First-principles data

According to r2SCAN+rVV10, an antiparallel bilayer of SnSe2 sliding from AbC AcB to AbC BaC stacking (under a vertical pressure of 2 GPa, sites lettered from the bottom, anions in capitals) (remark: not checked against measurements) has a shear domain-wall energy per unit length in the FK model of 1.069 eV/nm, a line energy of a tensile domain wall in the Frenkel-Kontorova model of 1.739 eV/nm and a tensile DW width (FK model) of 4.05 nm.
At the optB86b-vdW level, a bilayer of α-In2Se3-type In2S3 (fourfold side up) on α-In2Se3-type In2S3 (fourfold side down) sliding from AbBcA BaCcB to AbBcA CbAaC stacking (anion positions in capital letters, lowest atomic plane first) (remark: not checked against measurements; a layer's own planes slip at some shifts, so it may keep its form only by symmetry; sensitive to the choice of valence shells) shows a shear domain-wall energy per unit length in the FK model of 0.748 eV/nm, a line energy of a tensile domain wall in the Frenkel-Kontorova model of 1.325 eV/nm and a tensile DW width (FK model) of 6.00 nm.
According to DFT-LDA, a parallel InSe bilayer along the AbbA BccB → AbbA CaaC sliding path (under -2% biaxial strain, stacking listed bottom to top, anions in uppercase) (remark: not checked against measurements) has a shear domain-wall energy per unit length in the FK model of 0.656 eV/nm, a line energy of a tensile domain wall in the Frenkel-Kontorova model of 1.125 eV/nm and a tensile DW width (FK model) of 6.07 nm.
According to rev-vdW-DF2, R-stacked bilayer WS2 sliding from the AbA BcB to the AbA CaC configuration (under -2% biaxial strain, stacking listed bottom to top, anions in uppercase) (remark: not checked against measurements; sensitive to the choice of valence shells) has a shear domain-wall energy per unit length in the FK model of 1.029 eV/nm, a line energy of a tensile domain wall in the Frenkel-Kontorova model of 1.629 eV/nm and a tensile DW width (FK model) of 7.21 nm.
According to rev-vdW-DF2, bilayer H-MoTe2 at 0° twist with one layer sliding from the AbA BcB to the AbA CaC configuration (under +1% biaxial strain, stacking listed bottom to top, anions in uppercase) (remark: not checked against measurements; sensitive to the choice of valence shells) has a shear domain-wall energy per unit length in the FK model of 0.901 eV/nm, a line energy of a tensile domain wall in the Frenkel-Kontorova model of 1.451 eV/nm and a tensile DW width (FK model) of 4.99 nm.
According to rev-vdW-DF2, R-stacked bilayer MoS2 sliding from the AbA BcB to the AbA CaC configuration (under 0.5 GPa of vertical compressive stress, atomic planes lettered upward, capitals mark anions) (remark: not checked against measurements; sensitive to the choice of valence shells) has a shear domain-wall energy per unit length in the FK model of 1.050 eV/nm, a line energy of a tensile domain wall in the Frenkel-Kontorova model of 1.696 eV/nm and a tensile DW width (FK model) of 5.67 nm.
According to DFT-LDA, the AbBcA BaCcB → AbBcA CbAaC sliding pathway of bilayer α-In2Se3 with its four-coordinate sides on the outside (under -4% biaxial strain, stacking listed bottom to top, anions in uppercase) (remark: not checked against measurements; a layer's own planes slip at some shifts, so it may keep its form only by symmetry) has a shear domain-wall energy per unit length in the FK model of 0.660 eV/nm, a line energy of a tensile domain wall in the Frenkel-Kontorova model of 1.285 eV/nm and a tensile DW width (FK model) of 6.84 nm.
At the optB86b-vdW level, a parallel bilayer of MoSe2 sliding from AbA BcB to AbA CaC stacking (under a vertical pressure of 1 GPa, sites lettered from the bottom, anions in capitals) (remark: not checked against measurements; sensitive to the choice of valence shells) shows a shear domain-wall energy per unit length in the FK model of 1.075 eV/nm, a line energy of a tensile domain wall in the Frenkel-Kontorova model of 1.718 eV/nm and a tensile DW width (FK model) of 5.10 nm.